First-principles data

Calculations on the recoil ejection of Br from the surface of initially bare monoclinic HfO2(-111), then modified (O replaced by 2 Br: 0.8 per nm²) (kick along the outward normal to the Br atom, which has 2 Br-Hf bonds to the surface and lies 0.20 Å below the highest atom, 1.31 nm² cell at 0 K, one trajectory after a recoil of 5.881 eV) with r²SCAN molecular dynamics (remark: the fragment may still share charge with the slab where its flight was stopped) yield a kinetic energy of Br along the surface normal at t = 129.37 fs of 1.62 eV.
Calculations on diffusion of interstitial O in W in Pm3̄n with PBEsol + harmonic transition-state theory on rescaled r²SCAN geometries and vibrations (remark: the same calculation in r2SCAN missed its lab check on diffusivities) yield a log10 diffusivity (m²/s, T = 100 °C) of -23.0, a log10 diffusivity (m²/s, T = 400 °C) of -15.6, a log10 diffusivity (m²/s, T = 800 °C) of -12.2, a diffusion E_a (local Arrhenius slope, 400 °C) of 1.23 eV and a log10 D_0 (D_0 in m²/s, T = 400 °C) of -6.4.
With PBE0-D3(BJ)/SMD//B3LYP-D4 with 12 explicit outer waters, we obtain for the reaction of [Zr(OH)₂(H₂O)₆]²⁺ with C₂H₄O₂ in water to give [Zr(C₂H₃O₂)(OH)(H₂O)₆]²⁺ and H₂O (ligand, in any protonation state: acetate) (remark: not checked against measurements, and ωB97M-V/SMD's mean absolute error on binding constants is 1.8 log units) a log K at 25 °C of 0.9.
Calculations on [TaO(OH)₄(H₂O)]⁻ in aqueous solution (distorted octahedral, singlet) with B3LYP-D4/C-PCM with no outer waters yield a largest harmonic vibrational wave number ν̃ of 3838 cm⁻¹.
With PBE0-D4//rev-vdW-DF2, we obtain for the sublimation PbBr2(s) → PbBr2(g) (chain structure, space group Pnma, 4 formula units per primitive cell) (remark: the same calculation in rev-vdW-DF2 missed its lab check on differences between like compounds) a static sublimation energy without vibrational contributions of 191.4 kJ mol⁻¹, a ΔH_sub(298 K) of 186.6 kJ mol⁻¹ and a D4 dispersion correction to the static sublimation energy of 78.9 kJ mol⁻¹.
Calculations on the reaction Si-CH3 + H2O → Si-OH + CH4 of one molecule with one Si-CH3 bond in Si₂₇C₁₈O₄₅H₅₄ model of porous organosilicate glass (SiCOH) with two methyls for every three silicon atoms (at one 1.83 Å bond picked for a low transition state, with the attacked Si bonded to 3 O and 1 C, and the leaving C to 3 H and 1 Si at angles of 110°, 110° and 112° to the bond, with the molecule beside it, before it reacts) with r²SCAN+rVV10 (remark: the glass is a bond-switching model) yield a Si(attacked)–C(leaving) distance of 1.83 Å, an interatomic distance from the attacked Si center to the O of the reacting molecule of 4.61 Å, an O–H distance (O from the molecule, H the transferred atom) of 0.97 Å and a leaving C–transferred H separation of 4.53 Å.
With r²SCAN+rVV10, we obtain for wurtzite AlN with Mg on 4.17% of the cation sites and Ta on 2.08% of the cation sites (stress-free, one quasi-random Al45Mg2TaN48 cell) (remark: this method missed its lab check) a thickness-mode electromechanical coupling coefficient kt² of 8.0 %.
Calculations on the reaction MoH2(EtCp)2* + O* → MoH2(cyclo[C(CHCH3)CHCHCHCH])(EtCp)* + OH* on Mo(110) with optB88-vdW//rev-vdW-DF2 (remark: this method puts whole depositions too far uphill) yield a reaction energy with each species adsorbed separately of 0.45 eV.
With r²SCAN, we obtain for one impact of a neutral 75 eV Ar atom on clean (111)-oriented copper surface (incident along the normal, aimed at a point 0.1 Å from the highest Cu atom, on a line that passes 0.10 Å from Cu at the top and 1.36 Å from Cu 2.1 Å below the top, slab at 0 K) (remark: not checked against measurements; the pseudopotentials make the closest collision's repulsion too high; a longer run might end differently; one trajectory, not a mean) an energy of the relaxed post-impact slab and all outgoing species at rest, relative to the initial slab plus the isolated projectile of 1.62 eV.
Calculations on the etch step (*O)SiF3 + FNO(g) → *ONO + SiF4(g) (FNO breaking the last Si-O back bond; once the site has reacted with 2 HF) on a-SiO₂ (4.1 OH/nm²) (at the Si that starts bonded to F at 1.56, F at 1.57, F at 1.57 and O at 1.60 Å, whose 1.60 Å bond breaks, 1.45 nm² cell) with rev-vdW-DF2//r²SCAN+rVV10 (remark: r2SCAN+rVV10 missed its lab check on barriers; a lower path may exist; one patch of a glass that a learned potential made; one site of one small amorphous model; the surface is metastable, as it has a lower form) yield an E_a (from the adsorbed state) of 0.38 eV, a transition-state energy relative to the separated reactants of 0.00 eV, a reverse barrier height (from an intermediate state) of 0.31 eV and a ΔE_overall (maximum of later-state minus earlier-state energy, incl. desorption) of 0.38 eV.
With HSE, we obtain for a single N atom adsorbed on a suspended 2H-MoTe₂ monolayer (remark: the same atoms are lower as another defect; such sites, shapes and spins missed their lab check) a vertical height of N above the outermost atomic layer of the monolayer, charge state +1 of 0.02 Å, a N Bader charge, charge state +1 of -1.39 e, a spin magnetic moment per supercell, charge state 0 of 1 μB, a nearest-neighbor distance of the N atom (to Te) in the 0 charge state of 2.04 Å, a vertical height of N above the outermost atomic layer of the monolayer, charge state 0 of 0.24 Å and a N Bader charge, charge state 0 of -1.37 e.
With r²SCAN+rVV10, we obtain for the reaction C4H9S* + H2O → BuSH + OH* at a full inhibitor layer of butanethiol (bound by BuSH + OH* → C4H9S* + H2O; 3.0 per nm²) on hydroxylated m-ZrO₂(1̄11) with 4.5 × 10¹⁴ bridging OH/cm² (1.33 nm² cell) a ZPE contribution to the energy of the transition state measured from the separated reactants of -0.02 eV.